CuIn2AsTe2 in Cm, temperature: 300, grain: 20; r2SCAN+rVV10; r2SCAN BTE lattice thermal conductivity along c at room temperature 7.02 W/mK
CsHoZnTe3 in Cmcm; HSE06 (remark: 4f levels left out); calculated Eg^dir 2.14 eV [experiment: band gap 2.12 eV (orthorhombic, approximate)]
Y6P5(131) in C2/m; r2SCAN; specific surface energy 0.84 J/m^2
AlMoO3 in P2_1/m; r2SCAN+U; modulus of rigidity 62 GPa; E-modulus 160 GPa
PbTe2 in I4/mcm, (213) surface; r2SCAN+rVV10; specific surface energy 0.39 J/m^2
CuIn3P2Te2 in P-4m2; r2SCAN with spin-orbit coupling; Rashba contribution to the spin texture at the conduction band edge (r2SCAN) 0.00 %; fraction of the CBM spin texture along a single axis (r2SCAN) 50 %; overall uniaxial spin fraction at the conduction band minimum in r²SCAN 50 %; valley splitting at the valence band maximum (r2SCAN) 0.000 meV
NaHg12 in Im-3; r2SCAN; mass per unit volume 11.75 g/cm3; E_hull (compound itself excluded from the hull) -1 meV per atom; atomization energy per atom 0.58 eV/atom; electronic density of states at the Fermi level N(EF) 0.28 per eV per atom
NaErTi2O6 in Pmn2_1; r2SCAN+rVV10; mass per unit volume 5.90 g/cm3; E_hull (compound itself excluded from the hull) -12 meV per atom
Th4GeAs3 in Cmmm; r2SCAN+rVV10; formation energy -1.45 eV/atom
C40 NbSi2 in P6222, (0001) surface; r2SCAN; specific surface energy 2.39 J/m^2
Ti2CuSb3(111) in P-4m2; PBEsol; work function φ 4.43 eV
TlHgO in C2/m; Boltzmann equation in the hybrid HSE06+D3 (remark: relaxed again to a volume 13% smaller than its try's); lattice thermal conductivity anisotropy ratio κ_max/κ_min at room temperature (BTE, HSE06) 4.61; ratio of coherences' conductivity κC to total lattice thermal conductivity at room temperature (Boltzmann equation, HSE06) 5.00 %; average phonon linewidth-to-frequency ratio at room temperature from the Boltzmann transport equation with HSE06 3.20 %; phonon thermal conductivity κph in the direction where it is lowest, from the Boltzmann equation with HSE06 at room temperature 0.90 W/mK; Tr(κph)/3 at room temperature at the HSE06 level 2.22 W/mK
Cu2InBS4 in I-4; HSE06; formation energy -0.53 eV/atom
AgZnInTe3 in Cm; Boltzmann equation in r2SCAN+rVV10; r2SCAN BTE coherent share of κ_lat at room temperature 2.86 %; r2SCAN Boltzmann-transport lattice thermal conductivity anisotropy (highest/lowest direction) at room temperature 1.25; lattice thermal conductivity along the least conductive direction at room temperature (BTE, r2SCAN) 2.16 W/mK; ⟨Γ/ω⟩ (phonon BTE, r2SCAN, 300 K) 2.89 %; r²SCAN+rVV10 κl,avg at room temperature 2.4 W/mK
Ba4SbAsO in I4mm; r2SCAN+rVV10; volume per atom 34.6 A^3/atom
Ca2MnSnO6(11-3) in P2_1/c; r2SCAN+U; specific surface energy 1.40 J/m^2
chalcopyrite LiGaTe2; r2SCAN's bands fitted to HSE06's (with spin-orbit coupling); HSE06 band gap of the underlying bands, including spin–orbit coupling 2.23 eV
YTiSbO6 in P312; HSE06; volume per atom 12.4 A^3/atom
Ba3(BO3)P in P63/mmc; the Bethe-Salpeter equation for an X-ray absorption spectrum (on r2SCAN's bands); BSE absorption cross-section at the first P K-edge peak 0.26 Mb
Sr3Ag6Cd5 in Immm; r2SCAN; net spin moment 0.00 Bohr magnetons per atom
Sc4AsSe2 in Cmcm; r2SCAN; modulus of rigidity 36 GPa; E-modulus 96 GPa
perovskite CaMnO3(011) in Pnma; r2SCAN; specific surface energy 1.49 J/m^2
C15 ScAl2; r2SCAN; ρph(300 K) along the best-conducting direction (r2SCAN) 16.23 μΩ cm
LiTiO2 in I4_1/amd; r2SCAN+rVV10; current spin polarisation (positive for majority spin) 0.00 %; root mean square Fermi velocity 3.25 10⁵ m/s; min. plasma freq. over all directions 1.80 eV; electron mean free path–resistivity product λρ_0 20.9 10⁻¹⁶ Ω m²; ρ × λ (best axis) 16.6 10⁻¹⁶ Ω m²; ρ0λ along the worst transport axis 44.1 10⁻¹⁶ Ω m²